First-principles data

1. 4H-SiC, S-C pair (S(C)–C(i)), at a hexagonal (h) C lattice site, total spin moment 0 μB in the 0 charge state and 1 μB in the -1 charge state: DD-r2SCAN (remark: it has rearranged away from the named sites; from an extrapolated curve; such barriers missed their lab check, and real ones can be far lower) ΔE_b for electron capture, q = 0 (classical, from potential energy curves along the configuration coordinate) 0.01 eV, Marcus activation energy for electron capture by the defect in charge state 0 0.01 eV